Calculated properties

PBEsol predicts that a 2D slab of NdLaCl₄ has an E_vac − EF of 3.86 eV.